Computed values

Ba$_{2}$InO$_{3}$Cl (#129)
functional: HSE06 hybrid DFT
calculated smallest direct gap: 4.099 eV

BaSrIn4S4Se4 (C222), at 4 GPa
functional: HSE06 hybrid DFT
volume: 26.3 Å³/atom

InSnS3 (P-31m)
functional: BEEF-vdW
volume: 27.2 Å³/atom

Br$_{3}$F (#36)
functional: rVV10
calculated smallest direct gap: 1.424 eV

LaAuSi (I-4m2)
functional: DFT (PBEsol)
lowest optical phonon at the zone centre (negative if imaginary): 61.87 cm⁻¹
resistivity from phonons at 300 K (in the basal plane): 69.16 μΩ cm
resistivity from phonons at 300 K (along c): 136.8 μΩ cm
electron-phonon coupling constant λ: 0.587
electrons' mean free path at 300 K: 2.828 nm

TiRh$_{2}$ (#65)
functional: HSE06 hybrid DFT
lowest optical phonon at the zone centre (negative if imaginary): 93.75 cm⁻¹

TiPd$_{2}$In (#225)
functional: HSE06 hybrid DFT
remark: without LO-TO splitting
highest zone-center phonon: 191 cm-1

inverse perovskite Sr$_{3}$SnO, uniaxial strain ∥ [001]: +1.6%, transverse dimensions constant
functional: DFT (PBEsol)
lowest optical phonon at the zone centre (negative if imaginary): 81.06 cm⁻¹